Calculated properties

Task: estimate the ωB97M-V//r2SCAN+rVV10 result for the reaction Ga* + 3 F* + Sn(acac)2(g) → Ga vacancy + GaF2(acac)(g) + SnF(acac)(g) at a top Ga atom (originally bonded to 3 F and 2 O) on fluorine-passivated β-Ga₂O₃(010) with 11.6 fluorine atoms per nm² (1.37 nm² surface cell) (remark: r2SCAN+rVV10 missed its lab check on which materials etch; the surface is metastable, as it has a lower form).
Answer: overall reaction energy per removed atom 3.65 eV